Calculated properties

stannite Ag$_{2}$CdGeSe$_{4}$; HSE; calculated E$_{g}$ (direct) 0.88 eV; bandgap calculated with spin–orbit coupling (SOC) 0.78 eV
ZnBe3Se4 (Amm2); HSE; calculated E$_{g}$ (direct) 3.33 eV
Cu$_{2}$SiSeS$_{2}$ (Cc, monoclinic); HSE; calculated E$_{g}$ (direct) 2.24 eV; density 4.35 g cm⁻³
Cu$_{2}$ZnSiS$_{4}$ (P2$_{1}$/m, monoclinic); HSE; calculated E$_{g}$ (direct) 2.54 eV [experimental value: Cu2ZnSiS4 (wurtz-stannite, Pmn21): smallest direct gap = 3.32 eV (300 K)]
hexagonal Ga$_{2}$S$_{3}$; r²SCAN; calculated E$_{g}$ (direct) 2.29 eV [experimental value: Ga2S3 (Cc): band gap = 2.8 eV]
BaY2Hf4Se12 (P-31m); HSE; calculated E$_{g}$ (direct) 2.58 eV; bandgap calculated with spin–orbit coupling (SOC) 1.76 eV
BaLuCuS$_{3}$ (Cmcm, orthorhombic); r²SCAN; calculated E$_{g}$ (direct) 1.55 eV
Cd$_{2}$SiS$_{4}$ (Fd$\bar{3}$m, cubic); HSE; calculated E$_{g}$ (direct) 1.45 eV
CdZnAsI (Pna2$_{1}$, orthorhombic); r2SCANh; calculated E$_{g}$ (direct) 2.01 eV; density 5.20 g cm⁻³; ΔE vs. competing phases 6 meV per atom
Sr$_{2}$ZrSiO$_{6}$ (Fm$\bar{3}$m, cubic); HSE; calculated E$_{g}$ (direct) 5.43 eV
SrCu$_{2}$O$_{4}$ (Pbcm, orthorhombic); HSE; calculated E$_{g}$ (direct) 2.19 eV; density 5.10 g cm⁻³; ΔE vs. competing phases 35 meV per atom
Hf$_{2}$N$_{2}$Te (P4$_{2}$/mmc, tetragonal); HSE; calculated E$_{g}$ (direct) 1.56 eV; bandgap calculated with spin–orbit coupling (SOC) 1.27 eV
Ba$_{3}$O(TeO$_{3}$)$_{2}$ (P$\bar{1}$, triclinic); r²SCAN; calculated E$_{g}$ (direct) 2.86 eV
Bi$_{3}$Al$_{3}$W$_{2}$Se$_{13}$ (P312, trigonal); HSE06+D3; calculated E$_{g}$ (direct) 1.35 eV; bandgap calculated with spin–orbit coupling (SOC) 0.85 eV; density 7.29 g cm⁻³; ΔE vs. competing phases 72 meV per atom
Li$_{3}$V$_{4}$O$_{12}$ (P$\bar{1}$, triclinic); HSE; calculated E$_{g}$ (direct) 2.37 eV
CuCdSCl (Pmmn, orthorhombic); HSE; calculated E$_{g}$ (direct) 1.24 eV; bandgap calculated with spin–orbit coupling (SOC) 1.24 eV
AlTaN$_{2}$ (P6$_{3}$/mmc, hexagonal); HSE; calculated E$_{g}$ (direct) 2.21 eV; bandgap calculated with spin–orbit coupling (SOC) 1.63 eV; density 10.49 g cm⁻³; ΔE vs. competing phases 95 meV per atom
Mg$_{2}$SnSiN$_{4}$ (Pc, monoclinic); HSE; calculated E$_{g}$ (direct) 3.85 eV; bandgap calculated with spin–orbit coupling (SOC) 3.66 eV
SrCa$_{2}$GeI$_{2}$ (F222, orthorhombic); HSE; calculated E$_{g}$ (direct) 1.14 eV
YSeF (Cmcm, orthorhombic); HSE; calculated E$_{g}$ (direct) 3.83 eV; bandgap calculated with spin–orbit coupling (SOC) 3.37 eV; density 4.69 g cm⁻³; ΔE vs. competing phases 10 meV per atom
MgSe (P4$_{2}$/mnm, tetragonal); HSE; calculated E$_{g}$ (direct) 3.63 eV; bandgap calculated with spin–orbit coupling (SOC) 3.56 eV [experimental value: MgSe (zinc blende, F-43m): band gap = 4.05 eV (300 K)]
AlSiS3 (R-3); HSE; calculated E$_{g}$ (direct) 3.45 eV
Sr2ZnUO6 (P21/c); HSE; calculated E$_{g}$ (direct) 3.66 eV; bandgap calculated with spin–orbit coupling (SOC) 3.36 eV
Li$_{5}$Al$_{3}$Se$_{6}$I$_{2}$ (I$\bar{4}$3m, cubic); HSE; calculated E$_{g}$ (direct) 3.89 eV